Computed values

## MoCl4* dissociation to MoCl3* + Cl* on CH3/Mo(110) with 7.1 CH3 species/nm², cell cross-section 1.12 nm^2
harmonic transition-state theory on r2SCAN+rVV10//rev-vdW-DF2 results
remark: the same calculation in rev-vdW-DF2 missed its lab check on clean surfaces' barriers; may be too fast, as any rise to the separated fragments isn't counted
log10 of the forward rate coefficient in s⁻¹ at 200 °C: 5.6
log10 of the forward rate coefficient in s⁻¹ at 300 °C: 6.9
log10 of the forward rate coefficient in s⁻¹ at 400 °C: 7.7
log10 of the reactive sticking coefficient at 300 °C, neglecting site blocking by the layer: 0.0

## Br loss from adsorbed Mo(NH2)Br4 to give Mo(NH2)Br3* and Br* on β-Mo2N(001) with Mo/N termination
harmonic transition-state theory on r2SCAN+rVV10//rev-vdW-DF2 results
remark: the same calculation in rev-vdW-DF2 missed its lab check on barriers; may include the slab's own magnetism
log10 of the forward rate coefficient in s⁻¹ at 200 °C: 11.5
log10 of the forward rate coefficient in s⁻¹ at 300 °C: 11.7
log10 of the forward rate coefficient in s⁻¹ at 400 °C: 11.9
log10(k_rev/s⁻¹) at 300 °C, per site at unit coverages: 2.3